Calculated properties

LDA predicts that A15 Nb3Rh has a density of states within about 0.2 eV of the Fermi level of 0.793 states/eV per atom.

HSE predicts that rhombohedral Ta2W3Ti2 [R-3m, #166] has a density of states within about 0.2 eV of the Fermi level of 0.899 states/eV per atom.

r2SCAN+rVV10 predicts that anti-NiAs-type NbN (+1.6% uniaxial deformation along [0001]) has a density of states within about 0.2 eV of the Fermi level of 0.180 states/eV per atom, a mean Fermi velocity of 4.191 10⁵ m/s, an energy relative to the unstrained cell of 4.687 meV/atom and a uniaxial stress, positive in tension of 9.824 GPa.

HSE06+D3(BJ) gives rhombohedral Y2N [R-3m, #166] a density of states within about 0.2 eV of the Fermi level of 0.633 states/eV per atom.

vdW-DF-cx gives rhombohedral Ge9C [R3m, #160] (+1.6% uniaxial deformation along [0001]) a density of states within about 0.2 eV of the Fermi level of 0.099 states/eV per atom, an energy relative to the unstrained cell of 2.454 meV/atom and a uniaxial stress, positive in tension of 2.261 GPa.

optB86b-vdW predicts that tetragonal Sr2Cu2InSi [P4mm, #99] has a density of states within about 0.2 eV of the Fermi level of 0.522 states/eV per atom.

LDA gives trigonal Ti3S2Se4 [P3m1, #156] (-1% (0001) biaxial strain) a density of states within about 0.2 eV of the Fermi level of 0.323 states/eV per atom, an energy relative to the unstrained cell of 2.098 meV/atom and a mean in-plane stress, positive in tension of -1.668 GPa.

rSCAN predicts that tetragonal Ba2TaSnO6 [P4/mmm, #123] (external pressure of 16 GPa) has a density of states within about 0.2 eV of the Fermi level of 0.305 states/eV per atom.

rSCAN gives tetragonal Ru2PtAl3 [P4/mmm, #123] a density of states within about 0.2 eV of the Fermi level of 0.403 states/eV per atom.

r²SCAN predicts that WNi6Zn [P4/mmm] (+1% biaxial strain in the (001) plane) has a density of states within about 0.2 eV of the Fermi level of 0.266 states/eV per atom, an energy relative to the unstrained cell of 2.028 meV/atom and a mean in-plane stress, positive in tension of 2.805 GPa.

r2SCAN+rVV10 predicts that tetragonal ZnYPd2 [P4/mmm, #123] has a density of states within about 0.2 eV of the Fermi level of 0.392 states/eV per atom and a mean Fermi velocity of 6.377 10⁵ m/s.

LDA+SOC gives orthorhombic PtTe [Cmcm, #63] a density of states within about 0.2 eV of the Fermi level of 0.448 states/eV per atom and a mean Fermi velocity of 7.437 10⁵ m/s.

r²SCAN gives tetragonal Nb4W [I4/m, #87] (under biaxial strain of +1.5% in the (001) plane, other dimensions fixed) a density of states within about 0.2 eV of the Fermi level of 1.178 states/eV per atom, an energy relative to the unstrained cell of 10.45 meV/atom and a mean in-plane stress, positive in tension of 6.018 GPa.

MS0 predicts that cubic K2SnNbO6 [Fm-3m, #225] has a density of states within about 0.2 eV of the Fermi level of 0.506 states/eV per atom.

LDA gives tetragonal Sc2Zr2CoNiZn2 [I4mm, #107] (external pressure of 8 GPa) (remark: doubtful: the average over energy may be far from the value at the Fermi level itself, and can even change the other way) a density of states within about 0.2 eV of the Fermi level of 0.824 states/eV per atom.

r2SCAN+D3(BJ)-ATM gives tetragonal In2Al [I4/mcm, #140] a density of states within about 0.2 eV of the Fermi level of 0.395 states/eV per atom.

SCAN+rVV10 predicts that gamma'-MoC has a density of states within about 0.2 eV of the Fermi level of 0.323 states/eV per atom.

BEEF-vdW gives tetragonal Au4Sn3 [I4/mmm, #139] a density of states within about 0.2 eV of the Fermi level of 0.381 states/eV per atom.

MS0 gives hexagonal Cu7Al [P-6m2, #187] (cell parameters taken from Zn7Al) a density of states within about 0.2 eV of the Fermi level of 0.303 states/eV per atom.

r²SCAN predicts that TiRhSn [P63/mmc] (on the lattice of TiRhGe) has a density of states within about 0.2 eV of the Fermi level of 0.582 states/eV per atom, a Drude plasma energy (mean over directions) of 5.735 eV, a Drude plasma energy (in the basal plane) of 4.041 eV, a Drude plasma energy (along c) of 8.125 eV, a resistivity times mean free path, ρλ (mean over directions) of 8.780 10⁻¹⁶ Ω m² and a resistivity times mean free path, ρλ (in the basal plane) of 17.64 10⁻¹⁶ Ω m².

GGA-PBEsol gives hexagonal CaCu2Zn3 [P6/mmm, #191] a density of states within about 0.2 eV of the Fermi level of 0.422 states/eV per atom, a Drude plasma energy (mean over directions) of 6.671 eV, a Drude plasma energy (in the basal plane) of 6.006 eV, a Drude plasma energy (along c) of 7.832 eV, a resistivity times mean free path, ρλ (mean over directions) of 10.09 10⁻¹⁶ Ω m² and a resistivity times mean free path, ρλ (in the basal plane) of 12.23 10⁻¹⁶ Ω m².

WC predicts that AgPt [P4/nmm] has a density of states within about 0.2 eV of the Fermi level of 0.889 states/eV per atom and a mean Fermi velocity of 3.978 10⁵ m/s.

optB86b-vdW gives tetragonal AgRhPt2Al4 [P4mm, #99] a density of states within about 0.2 eV of the Fermi level of 0.351 states/eV per atom.

GGA-PBEsol predicts that Lu3N2 [P-3m1] has a density of states within about 0.2 eV of the Fermi level of 0.264 states/eV per atom, a Drude plasma energy (mean over directions) of 3.564 eV, a Drude plasma energy (in the basal plane) of 4.204 eV, a Drude plasma energy (along c) of 1.659 eV, a resistivity times mean free path, ρλ (mean over directions) of 21.42 10⁻¹⁶ Ω m² and a resistivity times mean free path, ρλ (in the basal plane) of 15.38 10⁻¹⁶ Ω m².

HSE gives tetragonal WSi [P4/nmm, #129] (+2% uniaxial deformation along [100], cell otherwise fixed) a density of states within about 0.2 eV of the Fermi level of 0.201 states/eV per atom, a mean Fermi velocity of 4.826 10⁵ m/s, an energy relative to the unstrained cell of 6.959 meV/atom and a uniaxial stress, positive in tension of 7.773 GPa.

LDA predicts that C15 CsBi2 (remark: doubtful) has a density of states within about 0.2 eV of the Fermi level of 0.741 states/eV per atom.

r²SCAN predicts that monoclinic Ba2Rh2Si3Ge3 [C2, #5] (-2.25% uniaxial deformation along [001]) has a density of states within about 0.2 eV of the Fermi level of 0.403 states/eV per atom, an energy relative to the unstrained cell of 3.891 meV/atom and a uniaxial stress, positive in tension of -2.713 GPa.

MS-B86bl gives tetragonal ErFe2Si2 [I4/mmm, #139] (-1% (001) biaxial strain) (remark: doubtful) a density of states within about 0.2 eV of the Fermi level of 1.238 states/eV per atom.

r²SCAN predicts that tetragonal Cd3BeN2O [P4/mmm, #123] (cell parameters taken from Ca3BeN2O) has a density of states within about 0.2 eV of the Fermi level of 0.090 states/eV per atom.

HSE predicts that NbPd4 [I4/m] (-1.5% biaxial strain in the (001) plane) has a density of states within about 0.2 eV of the Fermi level of 0.537 states/eV per atom, an energy relative to the unstrained cell of 3.853 meV/atom and a mean in-plane stress, positive in tension of -2.800 GPa.

HSE predicts that orthorhombic HfCuIn [Immm, #71] has a density of states within about 0.2 eV of the Fermi level of 0.563 states/eV per atom.

LDA (VWN) gives orthorhombic AlInPBi [Pmm2, #25] a density of states within about 0.2 eV of the Fermi level of 0.054 states/eV per atom.